Q: What does rev-vdW-DF2 give for an adsorbed Ti atom on free-standing monolayer 2H-MoS2 under 2% biaxial compressive strain (remark: the same atoms are lower as another defect; not checked against measurements)?
A: The neutral formation energy referenced to hcp Ti is 2.72 eV.

Task: estimate the r2SCAN+rVV10 result for an isolated W adatom on a freestanding 2H-phase WS2 monolayer biaxially stretched by 4% (remark: the adatom has sunk in, nearly as a split interstitial; the same atoms are lower as another defect; not checked against measurements).
Answer: E_form (neutral, bcc W reference) 5.37 eV, neutral defect formation energy (W-rich) 5.37 eV and neutral defect formation energy (S-rich) 7.76 eV

Q: What does rev-vdW-DF2 give for P on W's site in free-standing monolayer 2H-WSe2 (remark: not checked against measurements)?
A: The formation energy when neutral (from black P and bcc W) is 4.03 eV.